Computed values

We ran r²SCAN on an N dangling bond (backed by two Si) with added CH3 near the interface of nitrided SiO2 on Si(001) (2.0 Å into the amorphous SiO2 from interface 2) (remark: one site in one model; the site was built around H, so may be tight; a lower structure may be missing; not checked against measurements) and found that its binding energy of CH3 (positive for bound) referenced to the free CH3 radical, EF at the valence-band maximum of Si is 2.04 eV, its energy to remove the bound CH3 as a free radical, with EF at mid-gap of Si is 1.66 eV and its E_bind (gas-phase CH3 radical reference, >0 = bound), EF = E_CBM of Si is 1.28 eV.